Calculated properties

| compound | case | theory | remark | net Sc loading per cycle at T = 200 °C [atoms/nm²] | net Sc loading per cycle at T = 300 °C [atoms/nm²] | net Sc loading per cycle at T = 400 °C [atoms/nm²] |
|---|---|---|---|---|---|---|
| thermal ALD of ScSi on Sc/Si-terminated ScSi(010) (axes c < a < b) from ScCp2Cl, then SiH2I2 | doses: 10 Pa for 2 s then 100 Pa for 10 s, with 5 s purges | a mean-field microkinetic model on optB88-vdW//rev-vdW-DF2 (worse than guessing on published processes) | this model missed its lab check; the model has no silicide that is richer in Si; the model has no sink for the precursor's carbon, so any that stays limits growth; some by-products' volatility is assumed; no growth of ScSi, with solid SiC favoured; that may be false, as this functional puts deposition too far uphill | 0.00 | 0.00 | 0.00 |